First-principles data

* HfCoGe (space group Pnma): r²SCAN volume per atom 15 Å³ per atom
* Y18Cu6TiSi5S42(10-11) surface (space group R3): r²SCAN specific surface energy 0.8 J/m²
* ScIr3B2(30-31) surface (space group P6/mmm): RPBE adsorption energy of atomic oxygen at the GGA-RPBE level -1.314 eV, RPBE E_ad(OOH) 1.49 eV, E_ads(O) − E_ads(OOH) (RPBE) -2.81 eV
* MgCd2ZnTe4 (space group I-4), carriers: electrons: HSE minimum direct CB1–CB2 splitting near the CBM (HSE06, up to 5 eV) 1.20 eV
* La4Pt3Ga (space group Pmm2): r²SCAN shear modulus μ 20 GPa, Young modulus 55 GPa
* LiPr2Zn16 (space group R3m), (01-12) surface: r²SCAN specific surface energy 1.2 J/m²
* CaBi2Se4 (space group R-3m): r2SCAN+rVV10 net spin moment 0.0 μB per atom
* SiO2 (space group Pm-3m), point defect Ga_Si: the study of a defect (r2SCAN, along one configuration coordinate) FWHM of the defect emission band at 300 K 0.92 eV, defect Huang-Rhys factor S 19.8
* CaLaNi17 (space group R3m): r²SCAN shear modulus μ 81 GPa, Young modulus 206 GPa
* 8H-SiC(11-20) surface, atoms: as cut: r2SCAN+rVV10 IE (semilocal DFT) 6.03 eV, χ (semilocal DFT) 3.93 eV [lab value: SiC (6H, P63mc): electron affinity 3.8 eV; SiC (phase not stated): ionisation energy 6.5 eV (approximate value)]
* Y2GeAs(111) surface (space group Cmcm): r2SCAN+rVV10 electron work function 3.6 eV
* Mg2GaPN4 (space group Pc): r²SCAN density 3.88 g/cm^3, formation energy with respect to competing phases -4 meV atom⁻¹, cohesion energy 4.61 eV per atom
* Pt6Si5(115) surface (space group P2_1/m): RPBE specific surface energy 1.3 J/m²
* orthorhombic PtGe(210) surface, slab: large: r²SCAN adsorption energy of CO calculated with the r²SCAN functional -1.306 eV
* Cu2InTe3(13-3) surface (space group Cc): r2SCAN+rVV10 specific surface energy 0.5 J/m²
* NaPd3O4 (space group Pm-3n): r²SCAN volume per atom 11 Å³ per atom
* ZrSnO4 (space group Cmmm), interstitial N: the study of a defect (r2SCAN, against HSE06's band edges) defect formation energy for a midgap Fermi level, minimized over the allowed atomic chemical potentials 5.84 eV, formation energy of the interstitial with the Fermi level at midgap, referenced to the pure element 4.81 eV
* MgSiO3 (space group Pbcn), Ca on Mg's site: r2SCAN, against HSE06's band edges donor depth below E_c 5.69 eV, min(E_T − E_V, E_C − E_T) for the deepest defect level 0.94 eV
* Mg3Se2S (space group P-3m1): r²SCAN density 3.73 g/cm^3, formation energy with respect to competing phases 19 meV atom⁻¹, cohesion energy 3.71 eV per atom
* Li3MnCr2O6 (space group P-1), element: O, face: (0 0 1): r²SCAN formation energy of a surface O vacancy 4.99 eV
* Y3BiS6 (space group P2_1/m): r2SCAN+rVV10, without spin-orbit coupling, over all directions average electron effective mass 1.16 m0
* perovskite SrSnO3(101) surface (space group Pnma): r²SCAN specific surface energy 1.3 J/m²
* Hf4CoAg (space group F-43m): GGA-PBEsol density 13.00 g/cm^3, formation energy with respect to competing phases 37 meV atom⁻¹, density of states at the Fermi level 1.22 per eV per atom
* SrCu2O2 (space group I4_1/amd): r²SCAN enthalpy of formation -1.5 eV per atom
* Sc6NiTe2 (space group P-62m): r2SCAN+rVV10 density 5.03 g/cm^3, formation energy with respect to competing phases -15 meV atom⁻¹, cohesion energy 4.67 eV per atom, density of states at the Fermi level 1.07 per eV per atom
* K3NpO4(O2) (space group P2_1/c): r²SCAN shear modulus μ 18 GPa, Young modulus 47 GPa
* ErCu4Be (space group R3m): r²SCAN enthalpy of formation -0.2 eV per atom
* Fe2CoB2 (space group P4/mbm): r²SCAN net spin moment 1.2 μB per atom
* HfPdGe(210) surface (space group P2_1/m): r²SCAN specific surface energy 1.7 J/m²
* RhSiTe (space group Pbca): the study of doping limits (r2SCAN, against HSE06's band edges) VBM-referenced Fermi energy at the hole-doping limit 0.12 eV
* AgCuZnGeTe4 (space group I-4), point defect Vac_Zn^0, Zn-rich limit: r2SCAN+rVV10 defect formation energy 1.3 eV
* HgSnSe (space group Cmme): r2SCAN+rVV10 volume per atom 27 Å³ per atom